Computed values

Nb2RuAl3, (10-10)-oriented slab, ~13 Å thick, indexed on the ordered crystal's axes, outermost Al replaced by Si | HSE06 | workfunction 4.1 eV
Ru3RhAl4 in I4/mmm, #139 | PET-OMAD-S (machine-learned potential) | Voigt–Reuss–Hill shear modulus 106.2 GPa | Young's modulus (Voigt–Reuss–Hill average) 271.0 GPa | elastic stiffness coefficient c11 350.4 GPa | elastic stiffness coefficient c12 108.4 GPa | elastic stiffness coefficient c13 143.7 GPa | elastic stiffness coefficient c33 318.7 GPa
Mg2Cd4Se5Te in P1, #1, I_Se defect (site 5 of 5), substitution level 1/20 | r2SCAN | unit cell dimension a 4.386 Å | lattice constant b 7.604 Å | lattice constant c 11.55 Å | average distance from the impurity site to the 4 nearest atoms 3.031 Å | ΔV_atom/V_atom 2.070 %
Sc5MoN6 in C2/m, #12 | PBEsol | V/N 11 Å3/atom
In6N2AsPSb2 in Cm | PBEsol | crystallographic density Dx 5.933 g/cm³ | average nearest-neighbor distance 2.419 Å | unit cell dimension a 22.09 Å | lattice constant b 4.065 Å | lattice constant c 7.003 Å | conventional unit-cell parameter β 108.3 °
CaScTaIr2(100) slab in I-4m2, #119, 6.5 Å slab | r²SCAN+rVV10 | mean density of states in a window of roughly ±0.2 eV centred on EF 0.915 states/eV per atom
Hf2Zn3Ga in Fmmm, In substituting for Zn (site 2 of 2), 1 in 18 | LDA | mean density of states in a window of roughly ±0.4 eV centred on EF 0.427 states/eV per atom
Co5InAl4 in P4/mmm, (101) surface, 11.1 Å film | HISS | mean density of states in a window of roughly ±0.2 eV centred on EF 0.231 states/eV per atom | spin polarisation in the vicinity of the Fermi level 1.88 % | maximum local spin moment 1.939 μ_B
Cr3CoTe4Br4 in P1, #1 | HSE06 | magnetic moment 0.8 μ_B/atom
K4Na2AsBi in P-6m2, #187, S_As defect, substitution level 1/4 | HSE06 (remark: doubtful) | total magnetization of the cell 1 μ_B
YWN3 in Cmcm, neutral N vacancy (4-fold site), 30-atom cell | r2SCAN | average displacement of first-nearest-neighbor atoms away from the defect site 0.122 Å | maximum host-atom displacement Δr_max 0.187 Å
ordered Cd0.25Hg0.75Se0.5Te0.5(11-20) slab in R3m, #160, 8.9 Å slab | BEEF-vdW (remark: doubtful: it includes the strain energy of another functional's geometry) | surface energy γ 0.1 J/m^2